Within r2SCAN, an O atom (bonded to 1 In, 1 Ga and 1 Zn; 3.42 Å from the defect) at interstitial H (charge -1; as a hydroxyl; nearest metals Ga at 2.4 Å, Zn at 2.4 Å, In at 2.5 Å, In at 2.8 Å and Ga at 3.3 Å) in amorphous InGaZnO4 (cooled at 3 K/ps) (remark: not checked against measurements; a learned potential made the glass; it may ionize in a larger cell; metals trap two of the electrons, and in HSE06 such forms are almost never as stable as charge +1; includes a lasting rearrangement of the glass; without the cell's charged background, about 0.2 eV higher per unit of positive charge; with the core hole its sign may differ) is found to have an initial-state O 1s core-level binding energy shift relative to the O average in the defect-free film of 0.47 eV and an initial-state O 1s core-level shift (CLS) from the same atom's binding energy in the pristine structure of -0.05 eV.

An O atom (bonded to 1 In and 2 Ga; 2.57 Å from the defect) at an O vacancy holding two H (charge +2; as one H on metal and a hydroxyl; the missing O was bonded to 3 Ga; nearest metals Ga at 1.5 Å, Zn at 2.9 Å, Ga at 3.0 Å, Ga at 3.0 Å and Ga at 3.0 Å) in amorphous In-Ga-Zn-O (In:Ga:Zn = 1:4:1) was studied in r2SCAN (remark: not checked against measurements; a learned potential made the glass; includes a lasting rearrangement of the glass; without the cell's charged background, about 0.2 eV higher per unit of positive charge; with the core hole its sign may differ), where its initial-state O 1s core-level binding energy shift relative to the O average in the defect-free film equals 0.46 eV and its initial-state O 1s core-level shift (CLS) from the same atom's binding energy in the pristine structure equals 0.03 eV.

Within r2SCAN, an O atom (bonded to 1 Ga and 3 Zn; 3.68 Å from the defect) at an O vacancy (charge +2; the missing O was bonded to 4 Zn; nearest metals Zn at 2.3 Å, Zn at 2.5 Å, Zn at 2.7 Å, Zn at 2.7 Å and Ga at 3.3 Å) in amorphous Ga-Zn mixed oxide with a molar Ga-to-Zn ratio of 1:1 (remark: not checked against measurements; a learned potential made the glass; without the cell's charged background, about 0.2 eV higher per unit of positive charge; with the core hole its sign may differ) is found to have an initial-state O 1s core-level binding energy shift relative to the O average in the defect-free film of -0.48 eV and an initial-state O 1s core-level shift (CLS) from the same atom's binding energy in the pristine structure of -0.16 eV.

Within r2SCAN, an O atom (bonded to 2 In and 2 Zn; 3.34 Å from the defect) at an O vacancy (charge +2; the missing O was bonded to 2 In and 2 Zn; nearest metals Zn at 1.7 Å, In at 2.2 Å, In at 2.3 Å, Zn at 2.9 Å and Zn at 3.2 Å) in amorphous In-Zn oxide (In:Zn = 1:2) (remark: not checked against measurements; a learned potential made the glass; without the cell's charged background, about 0.2 eV higher per unit of positive charge; with the core hole its sign may differ) is found to have an initial-state O 1s core-level binding energy shift relative to the O average in the defect-free film of 0.24 eV and an initial-state O 1s core-level shift (CLS) from the same atom's binding energy in the pristine structure of 0.15 eV.

Within r2SCAN, an O atom (neighbours Zn at 1.93 Å (which has 4 O), Zn at 2.01 Å (3 O), Ga at 2.02 Å (4 O), Zn at 2.02 Å (4 O); 2.64 Å from the defect) at an O vacancy (charge 0; the missing O was bonded to 2 In, 1 Ga and 1 Zn; nearest metals In at 1.7 Å, Zn at 1.9 Å, Ga at 2.1 Å, In at 2.7 Å and Zn at 3.7 Å) in amorphous In-Ga-Zn-O (In:Ga:Zn = 2:1:3) (remark: not checked against measurements; a learned potential made the glass; with the core hole its sign may differ) is found to have an initial-state O 1s core-level binding energy shift relative to the O average in the defect-free film of 0.29 eV and an initial-state O 1s core-level shift (CLS) from the same atom's binding energy in the pristine structure of 0.42 eV.

An O atom (bonded to 1 Ga and 2 Zn; to 1 In, 1 Ga and 1 Zn without the defect; 2.75 Å from the defect) at an O vacancy holding one H (charge -1; as H on metal; the missing O was bonded to 2 In and 2 Zn; nearest metals Zn at 1.8 Å, In at 1.9 Å, In at 1.9 Å, Zn at 2.5 Å and Zn at 3.1 Å) in amorphous In-Ga-Zn oxide (In:Ga:Zn = 5:1:6) was studied in r2SCAN (remark: not checked against measurements; a learned potential made the glass; the structure isn't a minimum in HSE06; metals trap two of the electrons, and in HSE06 such forms are almost never as stable as charge +1; without the cell's charged background, about 0.2 eV higher per unit of positive charge; with the core hole its sign may differ), where its initial-state O 1s core-level binding energy shift relative to the O average in the defect-free film equals -0.20 eV and its initial-state O 1s core-level shift (CLS) from the same atom's binding energy in the pristine structure equals 0.14 eV.

An O atom (bonded to 3 Ga; 2.72 Å from the defect) at an O vacancy holding two H (charge 0; as two H on metals; the missing O was bonded to 3 Ga; nearest metals Ga at 1.8 Å, Ga at 1.9 Å, Ga at 2.0 Å, Ga at 2.8 Å and Ga at 3.2 Å) in amorphous Ga₂O₃ (a-Ga₂O₃) was studied in r2SCAN (remark: not checked against measurements; a learned potential made the glass; with the core hole its sign may differ), where its initial-state O 1s core-level binding energy shift relative to the O average in the defect-free film equals -0.61 eV and its initial-state O 1s core-level shift (CLS) from the same atom's binding energy in the pristine structure equals -0.01 eV.

An O atom (bonded to 1 In and 2 Ga; 2.70 Å from the defect) at an O vacancy holding two H (charge +2; as one H on metal and a hydroxyl; the missing O was bonded to 1 In and 2 Ga; nearest metals Ga at 1.9 Å, In at 1.9 Å, Ga at 3.1 Å, Ga at 3.2 Å and Ga at 3.6 Å) in amorphous In-Ga-Zn-O (In:Ga:Zn = 2:3:1) was studied in r2SCAN (remark: not checked against measurements; a learned potential made the glass; includes a lasting rearrangement of the glass; without the cell's charged background, about 0.2 eV higher per unit of positive charge; with the core hole its sign may differ), where its initial-state O 1s core-level binding energy shift relative to the O average in the defect-free film equals 0.13 eV and its initial-state O 1s core-level shift (CLS) from the same atom's binding energy in the pristine structure equals 0.16 eV.